transition-state theory on optB88-vdW//r²SCAN+rVV10 run on H-capped silicon (100)-(2×1) surface, one H on each atom of the dimers, RuO4 adsorbed, supercell area 1.18 nm², p_gas = 10 Pa (remark: not checked against measurements; a lower, reacted state exists; an electron probably moves on adsorption) finished: common logarithm of the fraction of sites occupied by the intact molecule at equilibrium at 250 °C, disregarding reactions = -7.9
GGA-PBEsol run on polar orthorhombic (Pca2_1) Hf0.5Zr0.5O2, Si on 6.25% of cation sites, uncompensated O vacancies on 3.12% of O sites, fully relaxed, single Hf15Zr15Si2O62 SQS (remark: not checked against measurements; the polar phase is strongly distorted) finished: unit-cell edge length a = 5.246 Å, lattice parameter b = 5.028 Å, unit-cell edge c = 5.033 Å
RPBE//rev-vdW-DF2 run on elementary step CH3NC(CH3)(O)NCH3* + * → CH3NC(CH3)O* + CH3N* on Ru(10-11) finished: intrinsic activation energy of the surface step, from the adsorbed reactant = 0.46 eV
LAK on r²SCAN geometries run on amorphous ternary oxide containing gallium and zinc in a mole ratio of 1 to 5, Zn atom (neighbours O at 1.95, 1.96, 1.98 and 2.12 Å; nearest metal Zn at 2.75 Å; 2.27 Å from the defect) at an O vacancy (charge +1; the missing O was bonded to 1 Ga and 3 Zn; nearest metals Ga at 1.8 Å, Zn at 2.3 Å, Zn at 2.3 Å, Zn at 2.4 Å and Zn at 3.5 Å) (remark: not checked against measurements; a learned potential made the glass; the isotropic part lacks core polarization; this form is never the stable one in HSE06) finished: isotropic part of the ⁶⁷Zn hyperfine interaction = -7.5 MHz, principal ⁶⁷Zn HFCC (smallest in magnitude) = -4.3 MHz, intermediate-magnitude principal value of the ⁶⁷Zn hyperfine tensor = -8.3 MHz, largest-magnitude principal component of the zinc-67 hyperfine interaction = -9.8 MHz
PBE0-D3(BJ)//ωB97X-D3(BJ) run on the gas-phase dissociation ScEtCl2 → ScEtCl + Cl (remark: not checked against measurements) finished: BDE at 0 K = 5.34 eV
LDA run on polar orthorhombic (Pca2_1) ZrO2, Y on 6.25% of cation sites, compensating O vacancies on 1.56% of O sites, uncompensated O vacancies on 1.56% of O sites, fully relaxed, single Zr30Y2O62 SQS (remark: not checked against measurements) finished: calculated band gap (counting any defect levels) = 1.18 eV
rev-vdW-DF2//r²SCAN+rVV10 run on bare tungsten(110), reaction [C5H14NSi]* + SiH2I2 → I* + [C5H14NSi]SiH2I* at a full inhibitor layer of (dimethylamino)trimethylsilane (bound by SiMe3(NMe2) → SiC5H14N* + ½ H2; 2.0 per nm²), 1.48 nm² surface unit cell (remark: not checked against measurements; a product has no bond to the surface, and might desorb; other bonds change too) finished: ΔE_rxn (separated reactants → adsorbed products) = -1.97 eV
transition-state theory on ωB97M(2)//PBE0-D3(BJ) run on gas-phase reaction SnEt2 → SnHEt + C2H4 (remark: not checked against measurements; the saddle lies below the separated products) finished: log10[k∞(200 °C)/s⁻¹] = 3.2, log10[k∞(300 °C)/s⁻¹] = 5.0, log10[k∞(400 °C)/s⁻¹] = 6.3
r²SCAN + transition-state theory run on an O vacancy in amorphous In-Ga oxide (In:Ga = 1:5), 180-atom sample no. 3 (remark: a learned potential made the glass; not checked against measurements; corrected for the glass's own relaxation) finished: lg(D / cm² s⁻¹) at 100 °C, Fermi level at EC, with trapping at charge 0 = -23.2, lg(D / cm² s⁻¹) at 200 °C, Fermi level at EC, with trapping at charge 0 = -18.8, lg(D / cm² s⁻¹) at 300 °C, Fermi level at EC, with trapping at charge 0 = -15.9, lg(D / cm² s⁻¹) at 400 °C, Fermi level at EC, with trapping at charge 0 = -13.9
GGA-PBEsol run on rutile TiO2 supercell (8 formula units) containing 1 oxygen vacancy and 2 La substituting for Ti, lowest-energy configuration found, (110) film under 0% biaxial strain, space group P1 (remark: not checked against measurements; the rutile cell is partly reconstructed; for one orientation of the dopants) finished: total-energy difference (strained minus stress-free cell) = 0.0 meV per formula unit, ⟨σ∥⟩ (tension positive) = 0.0 GPa
r²SCAN+rVV10//rev-vdW-DF2 run on Cu(P(CH3)3)Cp adsorbed on Cu(111) (remark: the same calculation in rev-vdW-DF2 missed its lab check) finished: formation energy (against Cu(P(CH3)3)Cp(g)) = -1.51 eV, E_f (vs. Cu(s), CH4(g), PH3(g), H2(g)) = 7.07 eV
ωB97M(2)//PBE0-D3(BJ) run on gas-phase reaction BMe2(NEt2) → BMe2 + NEt2 (remark: not checked against measurements) finished: bond dissociation energy at 298 K (as an enthalpy) = 521.7 kJ/mol
r²SCAN run on tetragonal (P42/nmc) Hf0.5Zr0.5O2 with Mn on 9.38% of the cation sites and compensating vacancies on 4.69% of the O sites, stress-free, one quasi-random Zr15Hf14Mn3O61 cell (remark: the same calculation in r2SCAN+rVV10 missed its lab check; the tetragonal cell is distorted, and is tetragonal only on average; an electronic state is unsure) finished: ΔE relative to the polar Pca2_1 phase = -24.9 meV per formula unit
HSE06 (relaxed in HSE06) run on single F-for-O substitution in a low-density model of amorphous InGaZnO4 at 5.53 g/cm³, first shell of the O site before the defect is introduced: Ga at 1.86 Å, Zn at 1.96 Å, In at 2.11 Å (remark: a learned potential made the glass; not checked against measurements; one site in one model) finished: ΔE_rxn of O vacancy filling (½F2 reference, charge 0 → +1, EF = EC, negative when favored) = -4.39 eV, ΔE_rxn of O vacancy filling (½F2 reference, charge +2 → +1, EF = EC, negative when favored) = -4.63 eV
ωB97M-V/SMD//B3LYP-D4 with no outer waters run on aqueous [Ga(C2H3O2)(OH)(H2O)4]⁺, octahedral, singlet, ligand bound by 1 carboxyl O; ligand, in any protonation state: acetate finished: Wiberg bond order of the Ga–O(carboxyl) bond = 0.47, Wiberg index for the gallium–hydroxide bond = 0.67, minimum gallium–water Wiberg bond index = 0.33, largest Ga–O(water) Wiberg bond index = 0.38
a collision-limit estimate on ωB97M-V//PBE0-D3(BJ) run on the gas-phase reaction Sn(SiMe3)Cl3 → SnCl3 + SiMe3 (remark: not checked against measurements) finished: log₁₀ of the upper-bound high-pressure-limit rate coefficient in s⁻¹ at 200 °C = -14.9, log₁₀ of the upper-bound high-pressure-limit rate coefficient in s⁻¹ at 300 °C = -8.9, log₁₀ of the upper-bound high-pressure-limit rate coefficient in s⁻¹ at 400 °C = -4.8
LC-ωPBE run on •N=Si2 center near the Si3N4 interface with polar Al0.25Ga0.75N surfaces, 4.8 Å into the amorphous Si3N4 from interface 2, the N face, (000-1), of Al0.25Ga0.75N against Si3N4, total charge 0, reaction: N• + H2 → N-H + H (remark: one path at one site in one model; not checked against measurements) finished: forward reaction barrier = 0.17 eV, reverse energy barrier = 0.70 eV, ΔE = E_final − E_initial = -0.53 eV
HSE06 run on Si_3≡C• defect near the interface of SiO2 on the polar faces of 4H-SiC, 0.8 Å into the 4H-SiC from interface 2, the C face, (000-1), of 4H-SiC against SiO2, total charge 0, reaction: C-H + H2O → C-OH + H2 (remark: one path at one site in one model; an end point may not be fully relaxed; not checked against measurements) finished: saddle-point energy measured from the neutral passivated site and a gas-phase H2O molecule at infinite separation = 6.34 eV, final-state energy EFS measured from the neutral passivated site and gas-phase H2O at infinite separation = 2.48 eV
ωB97M-V//ωB97X-D3(BJ) run on gas-phase DEA channel Si(SiH3)Cl3 + e⁻ → SiCl3 + SiH3⁻ (remark: not checked against measurements) finished: thermochemical onset at 0 K = 1.91 eV
r²SCAN-D4/SMD//B3LYP-D4 run on aqueous cleavage of the Si-F bond of Si(OH)3-F by HO2⁻ (keeping its O-O bond), 1 M etchant, 3 more waters treated explicitly, associative channel (remark: this method missed its lab check; the change with temperature is unreliable) finished: log10 of the per-bond transition state theory rate in s⁻¹ at 80 °C in 1 M etchant = 8.0
ωB97M(2)//PBE0-D3(BJ) run on gas-phase reaction Ga(NEt2)3 + H2S → Ga(NEt2)2(SH) + HNEt2 (remark: not checked against measurements; the reactants first form a complex; the barrier from the reactants' complex may be much higher) finished: single-step enthalpy barrier at 298 K from separated reactants = -3.0 kJ/mol
transition-state theory with Eckart tunneling on r²SCAN-D4//ωB97X-D3(BJ) run on the gas-phase protolysis Pt(MeCp)(CH3)3 + HCOOH → Pt(HCOO)(CH3)3 + MeCpH, MeCpH: 1-methylcyclopentadiene (remark: the same calculation in ωB97M-V missed its lab check on rates) finished: log10 k_HPL at 100 °C (k in cm³/molecule/s) = -20.9, log10 k_HPL at 200 °C (k in cm³/molecule/s) = -19.8, log10 k_HPL at 300 °C (k in cm³/molecule/s) = -19.0, log10 k_HPL at 400 °C (k in cm³/molecule/s) = -18.3
GGA-PBEsol run on wurtzite ZnO with Mg on 33.3% of the cation sites, (0001) film at +3% biaxial strain, one quasi-random Zn32Mg16O48 cell, uniform polarization reversal through the layered hexagonal structure finished: Ps along c (ΔP/2) = 68.2 μC/cm2
r²SCAN ΔSCF on r²SCAN+rVV10 geometries run on SnO2(110) (rutile, clean surface), surface O atom (bonded to 3 Sn; 1.3 Å below the surface's top heavy atom; one of 12 alike) (remark: its lab check passed, but had no case like this) finished: oxygen 1s ionisation energy referred to the vacuum level and calibrated against one measured line = 537.41 eV, O 1s CLS relative to the substrate component = 0.47 eV, initial-state component of the O 1s binding energy shift with respect to the substrate line = 0.48 eV, final-state relaxation term in BE(O 1s) − BE(substrate O 1s) = -0.01 eV
HSE06 ΔSCF run on SiO2/relaxed Si0.25Ge0.75(001), Ge atom (bonded to 2 Si at 2.38 to 2.40 Å and 2 Ge at 2.44 to 2.46 Å; 2.4 Å into the Si0.25Ge0.75 from the interface) in a stack (remark: atoms' shifts narrowly missed their lab check; one small model of the interface; the alloy is an ordered stand-in) finished: Ge 2p BE shift (reference: mean peak position inside the Si0.25Ge0.75) = -0.15 eV
rev-vdW-DF2 run on splitting of chemisorbed CHOH into adsorbed HCO and a hydrogen adatom on Si-terminated NbSi2(10-12) (remark: this method missed its lab check; the surface itself rearranges) finished: intrinsic activation energy of the surface step, from the adsorbed reactant = 0.47 eV
PBEsol on r²SCAN+rVV10 geometries run on freestanding (011)-oriented HfO2 thin film 8 cation layers thick, cut from the ferroelectric orthorhombic Pca2_1 phase, bulk polarization along c, N in place of O on the positive termination and H⁺ bound to the negative one, 1 of each per 37 Å² cell (remark: not checked against measurements; rough, as the bare film leaves this phase) finished: E(modified film + released H2O) − E(bare film + consumed NH3), per pair of charges added to the faces = 2.038 eV
transition-state theory on RPBE//r²SCAN+rVV10 run on Cl-covered Si(001)-2×1, reaction H(g) + Cl* → HCl(g) (abstraction by a radical) at a surface Ge atom next to Ge, 2.36 nm² cell (remark: r2SCAN+rVV10 missed its lab check on barriers) finished: log₁₀ of the rate of crossing the barrier from the gas, per free site, in s⁻¹, at p = 1 Torr and T = 400 °C = 5.0, log₁₀ of the rate of crossing the barrier from the gas, per free site, in s⁻¹, at p = 1 Torr and T = 600 °C = 5.3, log₁₀ of the rate of crossing the barrier from the gas, per free site, in s⁻¹, at p = 1 Torr and T = 800 °C = 5.5
r²SCAN run on V_O near the a-ZrO2/a-Al2O3 interface, 1.9 Å into the amorphous Al2O3 from interface 1, total charge +1, reaction: H in the O vacancy → the vacancy + H on a nearby anion (remark: one path at one site in one model; the reactants have a lower arrangement; the products have a lower arrangement; only H's modes are counted; not checked against measurements) finished: vibrational zero-point term in the forward activation barrier for ¹H = -0.055 eV, zero-point vibrational energy (ZPVE) correction to the forward barrier height, deuterium case = -0.039 eV, zero-point shift of the backward barrier, protium = -0.154 eV, ΔZPE of the reverse barrier with deuterium = -0.109 eV, zero-point energy correction to the reaction energy, with hydrogen = 0.099 eV, ZPE(final state) − ZPE(initial state), D isotope = 0.070 eV
r²SCAN + Boltzmann transport with electron-phonon scattering run on D022 Al3Hf (remark: this method missed its lab check on Hall coefficients for a constant mean free path) finished: initial slope dρ_H/dB of the ordinary Hall resistivity for B ∥ a at 295 K (negative if electron-like) = 0.015 ×10⁻¹⁰ m³/C, low-field ordinary RH (295 K, H ∥ c) = 1.69 ×10⁻¹⁰ m³/C, orientation-averaged normal Hall coefficient at 295 K (low field, negative for n-type conduction) = 0.572 ×10⁻¹⁰ m³/C, phonon-limited Hall mobility at 295 K from direction-averaged transport coefficients = 6.1 cm²/(V s)
ωB97M-V//ωB97X-D3(BJ) run on the gas-phase dissociative ionization e⁻ + SnH2Et2 → SnHEt2⁺ + H + 2 e⁻ (remark: not checked against measurements) finished: thermochemical onset at 0 K = 9.71 eV
r²SCAN+rVV10 run on hydroxylated wurtzite ZnO(0001), with 5.6 bridging OH per nm², C atom (in C2H5S; bonded to 2 H, C and S) of the adsorbed product of the step OH* + EtSH → SEt* + H2O, coverage 0.92 per nm² (remark: the slab has an unscreened polarization field; the product may have lower forms) finished: bond distance R(C–H) = 1.09 Å, C–C bond length = 1.52 Å, bond distance R(C–S) = 1.83 Å, height above the topmost non-hydrogen atom of the adsorbate-free surface = 1.8 Å